First-principles data

Crystal	Space group	System	Theory	Remark	Defect formation enthalpy ΔH$_{f}$ [eV]
Pt$_{3}$Cu$_{4}$	R3, #146	neutral Cu-site vacancy (site 1 of 2), platinum-rich, 28 atoms/cell	DFT (PBEsol)	-	1.32
Mg6YAg4	P-6m2	neutral Ag vacancy (9-fold site), 33-atom cell, from the pure elements	DFT (LDA)	doubtful: it includes the strain energy of another functional's geometry	0.79